Simulation summary

non-crystalline SiO2, reaction Si-O + HF → Si-F + H-O of one molecule with one Si-O bond, at one 1.62 Å bond picked for a low transition state, with the attacked Si bonded to 4 O, and the leaving O to 2 Si at an angle of 128° to the bond by r2SCAN+rVV10 (remark: a learned potential made the glass) -> change in zero-point energy on forming the prereaction complex from the gas-phase molecule and the empty glass 0.07 eV, ZPE correction to the reaction energy (from the gas-phase molecule and pristine glass) 0.11 eV
non-crystalline As2Se3, reaction As-As + H2O → As-OH + H-As of one molecule with one As-As bond, at one 2.57 Å bond picked for a low transition state and for a low product, with the attacked As bonded to 2 Se and 1 As, and the leaving As to 2 Se and 1 As at angles of 97° and 98° to the bond by r2SCAN+rVV10 (remark: a learned potential made the glass) -> change in zero-point energy on forming the prereaction complex from the gas-phase molecule and the empty glass 0.06 eV, ZPE correction to the reaction energy (from the gas-phase molecule and pristine glass) 0.00 eV